Computed values

A-type La2O3, vacancy-assisted diffusion of substitutional gallium on lanthanum sites, path: the lowest for long-range travel within one plane, charge -3
functional: r2SCAN
remark: a rival form or path lies close; not checked against measurements
migration volume (positive if pressure raises the barrier): 6.3 Å^3
slope of migration energy vs. tensile biaxial strain in the (001) plane: 51 meV/%
minimum strain derivative of the migration barrier over orientations, uniaxial stress along [100] (tensile strain positive): -13 meV/%
maximum strain derivative of the migration barrier over orientations, uniaxial stress along [100] (tensile strain positive): 27 meV/%

cubic GaP, interstitial sodium diffusion, path: the lowest for long-range travel, charge +1
functional: r2SCAN
remark: a rival form or path lies close; not checked against measurements
migration volume (positive if pressure raises the barrier): 5.0 Å^3
slope of migration energy vs. tensile biaxial strain in the (001) plane: -32 meV/%
minimum strain derivative of the migration barrier over orientations, uniaxial stress along [110] (tensile strain positive): -50 meV/%
maximum strain derivative of the migration barrier over orientations, uniaxial stress along [110] (tensile strain positive): 19 meV/%

body-centered cubic Ta, vacancy-assisted diffusion of substitutional magnesium on tantalum sites, path: the lowest for long-range travel
functional: RPBE
remark: a rival form or path lies close; the same calculation in PBEsol missed its lab check
migration volume (positive if pressure raises the barrier): 0.6 Å^3
strain derivative of the migration barrier for biaxial strain in the (110) plane (tensile positive), minimum over orientations: -56 meV/%
highest slope of migration energy vs. tensile biaxial strain in the (110) plane among hop orientations: 47 meV/%
minimum strain derivative of the migration barrier over orientations, uniaxial stress along [100] (tensile strain positive): -3 meV/%
maximum strain derivative of the migration barrier over orientations, uniaxial stress along [100] (tensile strain positive): 1 meV/%

monoclinic ZrO2 [P21/c, No. 14], vacancy-assisted diffusion of substitutional sulfur on oxygen sites, path: the lowest for long-range travel within one plane, charge +2
functional: r2SCAN
remark: a rival form or path lies close; not checked against measurements
migration volume (positive if pressure raises the barrier): 3.0 Å^3
slope of migration energy vs. tensile biaxial strain in the (001) plane: 4 meV/%
change in migration barrier per unit tensile strain, uniaxial stress along [100]: 46 meV/%

baddeleyite-type HfO2, vacancy-assisted diffusion of substitutional nitrogen on oxygen sites, path: the lowest for long-range travel along one line, charge -1
functional: PBEsol
remark: a rival form or path lies close; not checked against measurements
migration volume (positive if pressure raises the barrier): -2.2 Å^3
slope of migration energy vs. tensile biaxial strain in the (001) plane: 12 meV/%
change in migration barrier per unit tensile strain, uniaxial stress along [100]: 5 meV/%

monoclinic Ga2O3, vacancy-assisted diffusion of substitutional boron on gallium sites, path: the lowest for long-range travel along one line, charge -3
functional: PBEsol
remark: a rival form or path lies close; not checked against measurements
migration volume (positive if pressure raises the barrier): -0.8 Å^3
slope of migration energy vs. tensile biaxial strain in the (001) plane: -4 meV/%
change in migration barrier per unit tensile strain, uniaxial stress along [100]: -2 meV/%

body-centered cubic Nb, interstitial carbon diffusion, path: the lowest for long-range travel
functional: r2SCAN
remark: an unconfirmed saddle; the same calculation in PBEsol missed its lab check
migration volume (positive if pressure raises the barrier): 0.9 Å^3
strain derivative of the migration barrier for biaxial strain in the (110) plane (tensile positive), minimum over orientations: -40 meV/%
highest slope of migration energy vs. tensile biaxial strain in the (110) plane among hop orientations: 66 meV/%
minimum strain derivative of the migration barrier over orientations, uniaxial stress along [100] (tensile strain positive): -40 meV/%
maximum strain derivative of the migration barrier over orientations, uniaxial stress along [100] (tensile strain positive): 72 meV/%

4H-SiC [P63mc], Zn migration by the interstitial mechanism, path: the lowest for long-range travel within one plane, charge 0
functional: HSE06
remark: a rival form or path lies close; not checked against measurements
migration volume (positive if pressure raises the barrier): -0.6 Å^3
slope of migration energy vs. tensile biaxial strain in the (001) plane: 73 meV/%
minimum strain derivative of the migration barrier over orientations, uniaxial stress along [100] (tensile strain positive): 17 meV/%
maximum strain derivative of the migration barrier over orientations, uniaxial stress along [100] (tensile strain positive): 53 meV/%

fluorite-type CoSi2 [Fm-3m, No. 225], vacancy-assisted diffusion of substitutional boron on silicon sites, path: the lowest for long-range travel
functional: r2SCAN
remark: a rival form or path lies close; not checked against measurements
migration volume (positive if pressure raises the barrier): 2.7 Å^3
strain derivative of the migration barrier for biaxial strain in the (001) plane (tensile positive), minimum over orientations: -109 meV/%
highest slope of migration energy vs. tensile biaxial strain in the (001) plane among hop orientations: 17 meV/%
minimum strain derivative of the migration barrier over orientations, uniaxial stress along [100] (tensile strain positive): -36 meV/%
maximum strain derivative of the migration barrier over orientations, uniaxial stress along [100] (tensile strain positive): 43 meV/%

diamond-cubic Ge [Fd-3m], Sb migration by the interstitial mechanism, path: the lowest for long-range travel, charge +1
functional: r2SCAN
remark: a rival form or path lies close; this method missed its lab check
migration volume (positive if pressure raises the barrier): 3.5 Å^3
strain derivative of the migration barrier for biaxial strain in the (001) plane (tensile positive), minimum over orientations: -90 meV/%
highest slope of migration energy vs. tensile biaxial strain in the (001) plane among hop orientations: 15 meV/%
minimum strain derivative of the migration barrier over orientations, uniaxial stress along [110] (tensile strain positive): -102 meV/%
maximum strain derivative of the migration barrier over orientations, uniaxial stress along [110] (tensile strain positive): 50 meV/%

fcc Cu, vacancy-assisted diffusion of substitutional nickel on copper sites, path: the lowest for long-range travel
functional: r2SCAN
remark: a rival form or path lies close; the same calculation in PBEsol missed its lab check
migration volume (positive if pressure raises the barrier): 1.7 Å^3
strain derivative of the migration barrier for biaxial strain in the (111) plane (tensile positive), minimum over orientations: -22 meV/%
highest slope of migration energy vs. tensile biaxial strain in the (111) plane among hop orientations: -22 meV/%
minimum strain derivative of the migration barrier over orientations, uniaxial stress along [100] (tensile strain positive): -64 meV/%
maximum strain derivative of the migration barrier over orientations, uniaxial stress along [100] (tensile strain positive): 28 meV/%

Au [Fm-3m, No. 225], vacancy-assisted diffusion of substitutional titanium on gold sites, path: the lowest for long-range travel
functional: PBEsol
remark: this method missed its lab check
migration volume (positive if pressure raises the barrier): 3.2 Å^3
strain derivative of the migration barrier for biaxial strain in the (111) plane (tensile positive), minimum over orientations: -31 meV/%
highest slope of migration energy vs. tensile biaxial strain in the (111) plane among hop orientations: -12 meV/%
minimum strain derivative of the migration barrier over orientations, uniaxial stress along [100] (tensile strain positive): -60 meV/%
maximum strain derivative of the migration barrier over orientations, uniaxial stress along [100] (tensile strain positive): 26 meV/%